* CH3CHCH2 adsorbed on Rh(100): rev-vdW-DF2 zero-point energy change on adsorption -0.01 eV, net Bader charge on the adsorbate -0.08 e, work function change on adsorption (one adsorbate per 1.16 nm²) -0.51 eV, highest harmonic wavenumber of the adsorbate 3008 cm-1
* bare TiN(100), one impact of a neutral 25 eV O atom, incident along the normal, aimed at a point 0.1 Å from the highest Ti atom, on a line that passes 0.10 Å from Ti 0.2 Å below the top and 0.10 Å from N 2.2 Å below the top, slab at 0 K, at the moment of the greatest force on the projectile: r2SCAN molecular dynamics (remark: the pseudopotentials make the closest collision's repulsion too high; one trajectory, not a mean) force on the projectile 124.3 eV/Å, distance from the projectile to the nearest Ti atom 1.03 Å, depth of the projectile (below the host's highest atom, negative above it) -0.88 Å, kinetic energy of the projectile 2.78 eV